First-principles data

With r2SCAN meta-GGA, we obtain for the (10-2) surface of CaFeF5 (P21/c) a surface energy per unit area of 0.5 J/m^2.
Calculations on the HgTl<sub>5</sub>Te<sub>2</sub>(103) surface (#140) with r2SCAN meta-GGA (remark: perhaps lowered by a distortion) yield a surface energy per unit area of 0.2 J/m^2.
With r²SCAN+rVV10, we obtain for the SrZn<sub>2</sub>Sb<sub>2</sub>(0001) surface (#164) a surface energy per unit area of 0.5 J/m^2.
Calculations on the NbW<sub>4</sub>(010) surface (#12) with r2SCAN meta-GGA yield a surface energy per unit area of 3.3 J/m^2.
With r2SCAN meta-GGA, we obtain for the monoclinic LiYO<sub>2</sub>(10-1) surface a surface energy per unit area of 0.8 J/m^2.
With r2SCAN meta-GGA, we obtain for the Ag<sub>2</sub>HgSiSe<sub>3</sub>S(001) surface (#8) a surface energy per unit area of 0.2 J/m^2.
Calculations on the (100) surface of Cd4ZnS5 (Cmc21) with r2SCAN meta-GGA yield a surface energy per unit area of 0.4 J/m^2.
Calculations on the Li<sub>3</sub>Ba<sub>2</sub>NbN<sub>4</sub>(100) surface (#15) with r2SCAN meta-GGA yield a surface energy per unit area of 0.8 J/m^2.
With r²SCAN+rVV10, we obtain for the (110) surface of Mg3HgTe4 (P-43m) a surface energy per unit area of 0.4 J/m^2.
Calculations on the Cu<sub>3</sub>InTe<sub>4</sub>(111) surface (#115) with r²SCAN+rVV10 yield a surface energy per unit area of 0.5 J/m^2.
Calculations on the (0001) surface of Ba3(BO3)P (P63/mmc) with r²SCAN+rVV10 (remark: may be polar) yield a surface energy per unit area of 0.8 J/m^2.
With r2SCAN meta-GGA, we obtain for the CaSmMgNbO<sub>6</sub>(10-1) surface (#7) a surface energy per unit area of 1.5 J/m^2.
Calculations on the PrBi<sub>3</sub>Se<sub>6</sub>(20-1) surface (#11) with r²SCAN+rVV10 yield a surface energy per unit area of 0.4 J/m^2.
With r2SCAN meta-GGA, we obtain for the (20-21) surface of NbVGeC (P63mc) a surface energy per unit area of 2.0 J/m^2.
With r2SCAN meta-GGA, we obtain for the La<sub>5</sub>Pt<sub>2</sub>(11-1) surface (#15) a surface energy per unit area of 0.8 J/m^2.
Calculations on the (010) surface of Ru2Si (Pnma) with DFT-LDA yield a surface energy per unit area of 2.7 J/m^2.
Calculations on the Pd<sub>5</sub>Al<sub>6</sub>(01-12) surface (#164) with r2SCAN meta-GGA yield a surface energy per unit area of 1.4 J/m^2.
With r²SCAN+rVV10, we obtain for the RuAuBe<sub>2</sub>(100) surface (#225) a surface energy per unit area of 2.7 J/m^2.
Calculations on the Mg<sub>2</sub>ZnS<sub>3</sub>(010) surface (#36) with r2SCAN meta-GGA yield a surface energy per unit area of 0.6 J/m^2.
Calculations on the (10-12) surface of TlFe2Cl6 (P-31m) with r2SCAN meta-GGA yield a surface energy per unit area of 0.1 J/m^2.
With r2SCAN meta-GGA, we obtain for a (211)-oriented Rh3PrB surface (Pm-3m, cubic) a surface energy per unit area of 2.1 J/m^2.
Calculations on the RbInTe<sub>2</sub>(110) surface (#140) with r²SCAN+rVV10 (remark: may be polar) yield a surface energy per unit area of 0.8 J/m^2.
With r2SCAN meta-GGA, we obtain for the Ca<sub>4</sub>Cd<sub>3</sub>Pb(103) surface (#139) a surface energy per unit area of 0.8 J/m^2.
With r²SCAN+rVV10, we obtain for a (101) slab of K<sub>2</sub>Te<sub>3</sub> (potassium tritelluride) (#36) a surface energy per unit area of 0.3 J/m^2.
With r2SCAN meta-GGA, we obtain for the Pd<sub>6</sub>Ag<sub>3</sub>Ge(10-1) surface (#11) a surface energy per unit area of 1.3 J/m^2.
Calculations on the (301) surface of Hg8In (I4/mmm) with r²SCAN+rVV10 yield a surface energy per unit area of 0.5 J/m^2.
Calculations on the (010) surface of BeB2C2 (Pmmn) with r2SCAN meta-GGA yield a surface energy per unit area of 1.0 J/m^2.
Calculations on the Nd<sub>2</sub>RhAg(20-1) surface (#11) with r2SCAN meta-GGA yield a surface energy per unit area of 0.9 J/m^2.
With r2SCAN meta-GGA, we obtain for the PrTl<sub>2</sub>(151) surface (#65) a surface energy per unit area of 0.8 J/m^2.
Calculations on the K2NiF4-type CaNdAlO<sub>4</sub>(100) surface (#107) with r²SCAN+rVV10 yield a surface energy per unit area of 1.7 J/m^2.
With r²SCAN+U, we obtain for the LiNi<sub>3</sub>AlO<sub>5</sub>(151) surface (#12) a surface energy per unit area of 1.1 J/m^2.
With r²SCAN+rVV10, we obtain for a (110) slab of KSiH<sub>3</sub> (silylpotassium) (#62) a surface energy per unit area of 0.3 J/m^2.